## LaPd4Sn6 in I-42m, No. 121
MACE-MPA-0 (machine-learned potential) results
formation energy per atom: -0.53 eV per atom

## BaCoO3 in Cmcm, No. 63, (010) face, 9.6 Å thick film
HISS results
magnetic moment: 0.60 μ_B/atom

## Ag9Cu in P4/m, (101) surface, 10.1 Å film
r2SCAN+SOC results
remark: doubtful: the cell, or its vacuum, may be too small for this result
workfunction: 4.04 eV

## Sn3P2Se6 in P-3, No. 147
PET-OMAD-S (machine-learned potential) results
arithmetic mean of the Voigt and Reuss shear moduli: 11.16 GPa
aggregate Young's modulus Y (VRH): 30.41 GPa
c11: 49.37 GPa
c12: 35.39 GPa
c13: 24.46 GPa
c33: 64.05 GPa

## KNaHg2Br6 in R-3, neutral Na vacancy, 40-atom cell, from the pure elements
AM05 results
remark: doubtful: it includes the strain energy of another functional's geometry
defect formation enthalpy ΔHf: 4.03 eV

## Al3B2As5 in I-4m2, No. 119, neutral vacancy on the B sublattice (VB), 50-atom host supercell, chemical potentials taken from the elemental phases
PBEsol results
defect formation enthalpy ΔHf: 1.14 eV

## LaFAt2 in R3m, No. 160, Te at the At position (TeAt) (site 1 of 2), 1/14 substitution
r2SCAN results
total spin moment ms of the cell: 1 Bohr magnetons
largest local magnetic moment (spin contribution): 0.517 Bohr magnetons

## ZnV2O4 in R3m, No. 160
r2SCAN+D3(BJ)-ATM results
computed largest energy gap near the Fermi level: 0.539 eV
computed highest occupied to lowest unoccupied eigenvalue gap: 0.039 eV

## Al3Sc6InGa2N12 in P-1
PET-OMat-S (machine-learned potential) results
volume: 10.6 Å3/atom

## β-PtO2, (100) face, 13.4 Å thick film
HISS results
E_vac − E_CBM: 6.95 eV

## CoNiSi2 in P21, No. 4, (100) face, 8.8 Å thick film
r2SCAN results
computed band gap: 0.00 eV

## V3Cu in Cmmm, No. 65, (010) face, 5.8 Å thick film
HSE06 results
computed band gap: 0.00 eV